crystal & symmetry & theory & remark & energy of mixing from NaCeS2 and LiCeS2 in the R-3m structure [meV/atom] \\
\hline
Ce₃LiNa₂S₆ & #12 & AM05 & doubtful: it includes the strain energy of another functional's geometry & 8.570 \\